CeCr2Si2C [P4/mmm]; GGA-PBE; total magnetic moment per atom 0.0 μB/atom
Ti₅Ga₃ [P6₃/mcm]; GGA-PBE; total magnetic moment per atom 0.0 μB/atom
Cu2WO4 [Fmm2]; r²SCAN; density 6.74 g cm⁻³; ΔE vs. competing phases 34 meV per atom
hexagonal GdSi₂; r²SCAN; density 6.11 g cm⁻³; ΔE vs. competing phases 39 meV per atom; atomization energy per atom 5.03 eV atom⁻¹; total density of states (TDOS) at EF 0.34 per eV per atom; vs measured: GdSi2 (phase not stated): density = 6.43 g/cm³
Ba3La4O9 [R3]; HSE; calculated E_gap 4.4 eV
KPt₂AlO₆ [C2/m]; r²SCAN+rVV10; average volume per atom 15 Å3/atom
NaBF4 [P21/m]; r²SCAN; density 2.64 g cm⁻³; atomization energy per atom 4.95 eV atom⁻¹; vs measured: NaBF4 (Cmcm): density = 2.47 g/cm³ (293.15 K)
ZrNI [Pmmn]; GGA-PBE; average volume per atom 27 Å3/atom